Calculated properties

Ti2NbRh3(110) (#123), 8.2 Å thick film by HSEsol+SOC → electron work function 4.32 eV
BaAs3(010) (#14), 3.9 Å thick film by EV93 → electron work function 3.51 eV
PtVMoSe6, neutral molybdenum antisite on the selenium site (Mo_{Se}) (next to 2 Mo and 1 Pt) in a sheet, calculated in a cell of 27 atoms by MS-PBEl (remark: doubtful) → electron work function 5.16 eV
TaSn2S4Se2 (#8), sheet, 2-layer slab by r²SCAN+D3(BJ) (remark: doubtful) → electron work function 5.46 eV
La4SbSe2S(110) (#74), 12.2 Å thick film by DFT-HSE06 → electron work function 2.55 eV
LaBi2Sb2(001) (#63), 7.1 Å thick film by DFT-HSE06 → electron work function 3.95 eV
Rh2MoO6(001) (#136), 9.0 Å thick film by DFT-PBEsol → electron work function 4.41 eV
MgPdGa(10-10) (#189), 8.5 Å thick film by vdW-DF-cx → electron work function 4.01 eV
Sc6In2O(111) (#225), 5.1 Å thick film by DFT-r2SCAN → electron work function 3.99 eV
ScTi3(001) (#63), 7.0 Å thick film by DFT-PBEsol → electron work function 4.12 eV
Ba3MnSb2O6(10-10) (#164), 5.0 Å thick film by DFT-PBEsol → electron work function 3.49 eV
FeCo4Ni3 (R3m), (11-20) surface, 6.1 Å film by GAM → electron work function 4.17 eV
Y8RuCu2(100) (#12), 8.1 Å thick film by r²SCAN+D3(BJ)-ATM → electron work function 3.04 eV
Ca2RuSi2 (C2/m), (010) surface, 8.5 Å film by DFT-r2SCAN → electron work function 3.33 eV
AgCuTeO(100) (#129), 7.5 Å thick film by DFT-PBEsol (remark: doubtful: this method may have relaxed the cell to another structure than the given one) → electron work function 5.03 eV
NiAlP, (110) film, approximately 12 Å thick, indexed in the ordered unit cell, with Tl on the outermost Al sites by DFT-PBEsol → electron work function 4.11 eV
IrRhZnSn(110) (#216), 8.8 Å thick film by DFT-HSE06 → electron work function 4.83 eV
Ti2Pt2Pd(100) (#127), 3.6 Å thick film by DFT-PBEsol → electron work function 4.66 eV
Hf2WTiC4 (R3m), (11-20) surface, 7.9 Å film by DFT-PBEsol → electron work function 3.86 eV
FeB-type hafnium monosilicide(001), 10.4 Å thick film by rev-vdW-DF2 → electron work function 4.28 eV
MgHfZn, (100) film, t ≈ 8 Å, outermost Mg atoms replaced with In by WC → electron work function 3.64 eV
Sr3RuC4(010) (#12), 5.6 Å thick film by DFT-PBEsol → electron work function 3.35 eV
Y3Cu4Zn2 (C2/m), (110) surface, 3.9 Å film by DFT-HSE06 → electron work function 2.90 eV
U2Pd2Sn (P4/mbm), (100) surface, 11.2 Å film by DFT-PBEsol → electron work function 3.28 eV
Ti2Pd2In(100) (#127), 3.7 Å thick film by DFT-PBEsol → electron work function 4.12 eV
Hf2Ni4ZnIn, (10-10) film, t ≈ 7 Å, outermost Ni atoms replaced with Pt by DFT-HSE06 → electron work function 4.45 eV
Ba2MgAu6Si(11-20) (#166), 6.7 Å thick film by DFT-PBEsol → electron work function 4.14 eV
Pt2Ni3Sn4 (P3m1), (11-20) surface, 4.2 Å film by DFT-PBEsol → electron work function 4.51 eV
Ta2VO6(11-20) (#162), 5.2 Å thick film by LDA+U → electron work function 4.64 eV
Au2Ag3Zn6(100) (#12), 12.5 Å thick film by r²SCAN+SOC (remark: doubtful) → electron work function 4.39 eV
MgZn3O4(100) (#63), 7.8 Å thick film by DFT-PBEsol → electron work function 5.88 eV
CaZn3Ge2 (C2/m), (100) surface, 14.4 Å film by DFT (LDA) → electron work function 4.37 eV